Task: estimate the rSCAN result for Ca2IrB in R3m.
Answer: energy of formation -0.43 eV per atom

Task: estimate the LDA result for trigonal Ag3RbTeSe in P3m1.
Answer: hole mass (harmonic mean over directions) 0.409 m_e, shear modulus (Hill average) 10.60 GPa, Young's modulus (Hill average) 26.69 GPa, elastic constant C11 46.69 GPa, elastic constant C12 16.39 GPa and elastic constant C13 14.19 GPa

Q: What does LDA give for rhombohedral RbCO3 in R-3c?
A: The calculated band gap is 0.00 eV.

Q: What does PBEsol give for tetragonal B2NAs in P-4m2 (P = 7.5 GPa)?
A: The volume is 9.1 Å³ per atom.

Task: estimate the revM06 result for tetragonal ordered In0.25Ga0.5Al0.25P in P-4m2 ((001) plane strained biaxially by -0.5%).
Answer: calculated band gap 3.38 eV

Task: estimate the PET-MAD-S 1.6 (machine-learned potential) result for TiRh5 in Cmmm (at 15 GPa) (remark: without LO-TO splitting).
Answer: top optical phonon 279 cm⁻¹

Q: What does PBEsol give for trigonal ZrCs2Cl6 in P-3m1?
A: The shear modulus (Hill average) is 6.61 GPa, the Young's modulus (Hill average) is 16.98 GPa, the elastic constant C11 is 28.72 GPa, the elastic constant C12 is 9.88 GPa and the elastic constant C13 is 5.95 GPa.

Q: What does HSE06 give for cubic GaAlY6CN in F-43m?
A: The bulk modulus is 90 GPa.

Task: estimate the HISS result for tetragonal SnAu2MgBa in I-4m2.
Answer: calculated band gap 0.00 eV

Q: What does BEEF-vdW give for rhombohedral ReB2 in R-3m ((10-10) plane strained biaxially by +0.8%)?
A: The density of states within about 0.2 eV of the Fermi level is 0.308 states/eV per atom, the energy relative to the unstrained cell is 2.390 meV/atom and the mean in-plane stress, positive in tension is 5.331 GPa.

Task: estimate the HSE06 result for monoclinic AlWO4 in C2/m.
Answer: shortest distance from O to its first shell of neighbours 1.886 Å and longest distance from O to its first shell of neighbours 2.020 Å

Q: What does optB88-vdW give for Cs4TlI5 in I4?
A: The calculated band gap is 3.50 eV.

Task: estimate the rev-vdW-DF2 result for monoclinic TaSn3Se6Te2 in P2/m.
Answer: density of states within about 0.4 eV of the Fermi level 0.258 states/eV per atom

Task: estimate the MACE-MPA-0 (machine-learned potential) result for tetragonal BeBa3N2O in P4/mmm.
Answer: elastic constant C44 12.04 GPa and Poisson's ratio (Hill average) 0.345

Q: What does PBEsol give for Y2SSeH2 in P-3m1?
A: The bulk modulus is 94 GPa.

Q: What does r2SCAN+rVV10 give for monoclinic InNi4Sb in C2/m?
A: The energy of formation is -0.01 eV per atom.

Task: estimate the SevenNet-0 (machine-learned potential) result for tetragonal Ir4NbMg3 in P4/mmm.
Answer: energy of formation -0.52 eV per atom

Task: estimate the PET-MAD-S 1.6+D3(BJ) (machine-learned potential) result for tetragonal SrCs2H4 in I4/mmm.
Answer: elastic constant C44 9.04 GPa, Poisson's ratio (Hill average) 0.193, longitudinal speed of sound in a polycrystal 3.072 km/s, transverse speed of sound in a polycrystal 1.896 km/s and elastic Debye temperature 211.0 K

Q: What does PET-OMat-S (machine-learned potential) give for cubic CuNiTe in F-43m?
A: The longitudinal speed of sound in a polycrystal is 3.934 km/s, the transverse speed of sound in a polycrystal is 1.469 km/s and the elastic Debye temperature is 193.4 K.

Q: What does LDA give for Pb3SnSe4 in C2/m?
A: The energy of formation is -0.48 eV per atom.

Task: estimate the HISS result for monoclinic Nb2PdSe6 in C2/m.
Answer: density of states within about 0.2 eV of the Fermi level 0.141 states/eV per atom

Q: What does PBEsol give for orthorhombic ZnSrBaF6 in Imm2?
A: The volume is 15.1 Å³ per atom.

Task: estimate the SevenNet-l3i5 (machine-learned potential) result for SrMgOTe in P63mc.
Answer: bulk modulus 40 GPa

Q: What does HSE06 give for rhombohedral CdPbSe2 in R3m (lattice fixed to that of PbHgSe2)?
A: The calculated band gap is 1.74 eV.

Task: estimate the BEEF-vdW result for tungstenite (WS2) in P6_3/mmc (under +3.38% shear between [11-20] and [0001]).
Answer: energy relative to the unstrained cell 0.375 meV/atom and shear stress 0.168 GPa

Q: What does r2SCAN give for orthorhombic ordered Zn0.4Cd0.6S0.4Te0.6 in Imm2?
A: The volume is 28.3 Å³ per atom.

Task: estimate the HSE06 result for trigonal Ga2Zn3 in P-3m1.
Answer: lowest optical phonon at the zone centre (negative if imaginary) 64.77 cm⁻¹

Task: estimate the r2SCAN result for δ-Al3Ni2.
Answer: energy of formation -0.64 eV per atom
When it is measured, the formation enthalpy is -282.4 kJ/mol (hexagonal, 298 K).

Q: What does HSE06 give for orthorhombic AlB2P2As in Imm2 ((100) plane strained biaxially by -0.5%)?
A: The calculated smallest direct gap is 1.081 eV, the energy relative to the unstrained cell is 0.774 meV/atom and the mean in-plane stress, positive in tension is -1.623 GPa.

Task: estimate the PBEsol+D3(BJ) result for hexagonal LiICl2 in P6_3/mmc.
Answer: mean electron mass 0.48 electron masses

Q: What does MACE-MPA-0 (machine-learned potential) give for orthorhombic Ru2WNbTa2 in Cmmm (P = 20 GPa) (remark: without LO-TO splitting)?
A: The top optical phonon is 252 cm⁻¹.

Q: What does PBEsol give for orthorhombic InScYN3 in Imm2?
A: The lowest optical phonon at the zone centre (negative if imaginary) is 118.9 cm⁻¹, the mean electronic relative permittivity is 9.545 and the long-wavelength refractive index (mean over directions) is 3.089.